We ran r2SCAN+rVV10 on Cmcm NiB(111) on Pmc21 AlGaN2(010) [wurtzite (10-10)] (remark: this method failed a lab check: work of separation) and found that its work of separation is 2.44 J/m².

When zircon-type HfSiO4(100)/orthorhombic Sr2PdO3(101) is calculated with r2SCAN+rVV10, the work of separation is 0.815 J/m², the shortest distance across is 1.92 Å and the interface dipole is 2.88 eV.

When R32 Ni3Se2(01-12) on Pmn21 Cu2ZnSiS4(010) is calculated with r2SCAN+rVV10 (remark: this method failed a lab check: work of separation), the work of separation is 0.498 J/m².

We ran r2SCAN+rVV10 on P-43n Ag3PO4(110) on Fm-3m ZrO2(110) and found that its work of separation is 1.65 J/m², its shortest distance across is 2.14 Å and its interface dipole is 1.08 eV.

When Ti(0001)/CaF2(111) is calculated with r2SCAN+rVV10 (remark: this method failed a lab check: a work of adhesion's change between two substrates), the work of separation is 0.840 J/m², the work of adhesion (at most twice the metal's surface energy) is 0.838 J/m² and the contact angle is 131 degrees.

When tetragonal NiF2(110)/anti-Ruddlesden-Popper Ca4P2O(001) is calculated with r2SCAN+rVV10, the work of separation is 0.862 J/m², the shortest distance across is 2.26 Å and the interface dipole is 1.99 eV.

We ran r2SCAN+rVV10 on Cmce Ga(001) on I-42m V3S(110) and found that its work of separation is 2.28 J/m², its shortest distance across is 2.50 Å and its contact potential is 0.747 eV.

When trigonal Pr2O2S(01-11)/orthorhombic Sb2Se3(100) is calculated with r2SCAN+rVV10, the work of separation is 0.396 J/m², the shortest distance across is 2.20 Å and the interface dipole is -0.671 eV.

We ran r2SCAN+rVV10 on fcc Cu(100)/cubic ScSe(100) and found that its work of separation is 1.49 J/m², its shortest distance across is 2.52 Å and its contact potential is 1.54 eV.

We ran r2SCAN+rVV10 on Pm-3m LaZn(111) on I41/amd CaCrO4(110) (remark: this method failed a lab check: work of separation) and found that its work of separation is 3.10 J/m².

When P63/mmc InSe(0001) on P-4m2 CdZnTe2(100) [zincblende (110)] is calculated with r2SCAN+rVV10, the work of separation is 0.170 J/m², the shortest distance across is 3.54 Å and the interface dipole is -0.0160 eV.

We ran r2SCAN+rVV10 on trigonal Hf2N2S(01-11)/tetragonal ZrO2(100), coincidence cell 3 and found that its work of separation is 1.75 J/m², its shortest distance across is 2.08 Å and its interface dipole is 1.56 eV.

We ran r2SCAN+rVV10 on body-centered tetragonal In(101)/fluorite-type PrH2(111) and found that its work of separation is 1.21 J/m², its shortest distance across is 3.25 Å and its contact potential is 1.06 eV.

We ran r2SCAN+rVV10 on SnSe(010) (Cmcm)/tetragonal BiOF(001) and found that its work of separation is 0.383 J/m², its shortest distance across is 2.76 Å and its interface dipole is 0.0266 eV.

When rhombohedral Ni3S2(10-11)/cubic AlP(110) is calculated with r2SCAN+rVV10 (remark: this method failed a lab check: work of separation), the work of separation is 0.934 J/m².

When Cmcm CaPtO3(011) on P-4m2 CdZnTe2(001) [zincblende (100)] is calculated with r2SCAN+rVV10, the work of separation is 1.20 J/m², the shortest distance across is 1.97 Å and the interface dipole is 0.826 eV.

We ran r2SCAN+rVV10 on tetragonal Hf3Ge(100)/tetragonal WO3(001) (remark: this method failed a lab check: work of separation) and found that its work of separation is 3.77 J/m².

We ran r2SCAN+rVV10 on R32 Ni3Se2(01-12) on P42/nmc ZrO2(001), fit 4 (remark: this method failed a lab check: work of separation) and found that its work of separation is 0.496 J/m².

We ran r2SCAN+rVV10 on cubic HoTl(110)/rhombohedral Ni3S2(10-11) and found that its work of separation is 2.16 J/m², its shortest distance across is 2.58 Å and its contact potential is -0.830 eV.

When rhombohedral Sr3P2O8(0001)/apatite Ca5P3O12F(0001) is calculated with r2SCAN+rVV10, the work of separation is 1.05 J/m², the shortest distance across is 2.34 Å and the interface dipole is -1.31 eV.

When hexagonal AgCoO2(0001)/hexagonal MoSe2(0001) is calculated with r2SCAN+rVV10, the work of separation is 0.984 J/m², the shortest distance across is 2.42 Å and the interface dipole is -0.354 eV.

We ran r2SCAN+rVV10 on I-42m Ag2ZnSnS4(001) on I-4 Cu2ZnSnS4(001), fit 2 and found that its work of separation is 1.13 J/m², its shortest distance across is 2.32 Å and its interface dipole is -0.825 eV.

When hexagonal TaSi2(10-10)/tetragonal WSi2(001) is calculated with r2SCAN+rVV10, the work of separation is 3.39 J/m², the shortest distance across is 2.32 Å and the contact potential is -0.786 eV.

We ran r2SCAN+rVV10 on fcc Pt(111)/ferroelectric orthorhombic HfO2(210) (remark: this method failed a lab check: work of separation) and found that its work of separation is 1.60 J/m².